Computed values

monoclinic HfO2, Si_Hf-Vac_O, minimum-energy configuration at every charge state
functional: HSE
remark: the supercell may bias an open shell's anisotropy; not checked against measurements
transition level above the valence band top at a hydrostatic volume change of -1.5% (0/-1): 4.551 eV
transition level above the valence band top at a hydrostatic volume change of +1.5% (0/-1): 4.515 eV
transition level above the valence band top at -2% biaxial strain in the (001) plane (0/-1): 4.736 eV
transition level above the valence band top at +2% biaxial strain in the (001) plane (0/-1): 4.435 eV
transition level above the valence band top at -1% strain under uniaxial stress along [100] (0/-1): 4.621 eV
transition level above the valence band top at +1% strain under uniaxial stress along [100] (0/-1): 4.422 eV

wurtzite AlN in P63mc, C on N's site next to O on N's site, in its lowest form at each charge
functional: HSE
remark: the pair may not be bound; not checked against measurements
transition level above the valence band top at a hydrostatic volume change of -1.5% (+2/+1): 0.185 eV
transition level above the valence band top at a hydrostatic volume change of +1.5% (+2/+1): 0.235 eV
transition level above the valence band top at +2% biaxial strain in the (001) plane (+2/+1): 0.052 eV
transition level above the valence band top at -1% strain under uniaxial stress along [100] in the most favourable orientation (+2/+1): 0.279 eV
transition level above the valence band top at +1% strain under uniaxial stress along [100] in the most favourable orientation (+2/+1): 0.197 eV

4H-SiC, H_i-N_i, minimum-energy configuration at every charge state
functional: HSE
remark: not checked against measurements
transition level above the valence band top at a hydrostatic volume change of -1.5% (+1/0): 0.588 eV
transition level above the valence band top at a hydrostatic volume change of +1.5% (+1/0): 0.558 eV
transition level above the valence band top at -2% biaxial strain in the (001) plane (+1/0): 0.589 eV
transition level above the valence band top at +2% biaxial strain in the (001) plane (+1/0): 0.387 eV
transition level above the valence band top at -1% strain under uniaxial stress along [100] in the most favourable orientation (+1/0): 0.487 eV
transition level above the valence band top at +1% strain under uniaxial stress along [100] in the most favourable orientation (+1/0): 0.501 eV